an O vacancy with 2 N in place of 2 O beside it near the interface of Al2O3 on As-terminated In0.5Ga0.5As(001) (1.0 Å into amorphous Al2O3 from interface 1, the upper As-terminated In0.5Ga0.5As(001) face against Al2O3) was studied in HISS (remark: one site in one model; shallow levels aren't counted; includes a wider rearrangement of the stack; its depth differs with its charge), where its q (E_VBM ≤ EF ≤ E_CBM, In0.5Ga0.5As) equals 0.00 e.